## La4PSe3 (Cmmm, no. 65)
r2SCAN+rVV10 results
La 5d PDOS at EF (states/eV/La atom): 0.69
La 4f PDOS at EF (states/eV/La atom): 0.14
P 3p PDOS at EF (states/eV/P atom): 0.058
Se 4p PDOS at EF (states/eV/Se atom): 0.061

## Au5Zn3In (P63/mcm, no. 193)
r²SCAN results
Au 5d PDOS at EF (states/eV/Au atom): 0.050
Zn 3d PDOS at EF (states/eV/Zn atom): 0.004
In 5s PDOS at EF (states/eV/In atom): 0.086
In 5p PDOS at EF (states/eV/In atom): 0.24

## Sc6Ga2Al (Immm, no. 71)
r²SCAN results
Sc 3d PDOS at EF (states/eV/Sc atom): 0.62
Ga 4s PDOS at EF (states/eV/Ga atom): 0.008
Ga 4p PDOS at EF (states/eV/Ga atom): 0.18
Al 3p PDOS at EF (states/eV/Al atom): 0.077

## Fe2Pd8Au (C2/m, no. 12)
r²SCAN results
Fe 3d PDOS at EF (states/eV/Fe atom): 0.79
Pd 4d PDOS at EF (states/eV/Pd atom): 0.46
Au 5d PDOS at EF (states/eV/Au atom): 0.20

## Li13Si4 (Pbam, no. 55)
r²SCAN results
Si 3p PDOS at EF (states/eV/Si atom): 0.40

## Y3RhGa3Sn2 (P-62m, no. 189)
r²SCAN results
Y 4d PDOS at EF (states/eV/Y atom): 0.45
Rh 4d PDOS at EF (states/eV/Rh atom): 0.51
Ga 4s PDOS at EF (states/eV/Ga atom): 0.080
Ga 4p PDOS at EF (states/eV/Ga atom): 0.16
Sn 5s PDOS at EF (states/eV/Sn atom): 0.040
Sn 5p PDOS at EF (states/eV/Sn atom): 0.11

## Mn3Ni12Ga (P4/mmm)
r²SCAN results
Mn 3d PDOS at EF (states/eV/Mn atom): 0.16
Ni 3d PDOS at EF (states/eV/Ni atom): 0.43
Ga 4s PDOS at EF (states/eV/Ga atom): 0.046
Ga 4p PDOS at EF (states/eV/Ga atom): 0.18

## MnGeON (P4/nmm)
r2SCAN+rVV10 results
Mn 3d PDOS at EF (states/eV/Mn atom): 0.027
Ge 4s PDOS at EF (states/eV/Ge atom): 0.00
Ge 4p PDOS at EF (states/eV/Ge atom): 0.00
O 2p PDOS at EF (states/eV/O atom): 0.00
N 2p PDOS at EF (states/eV/N atom): 0.016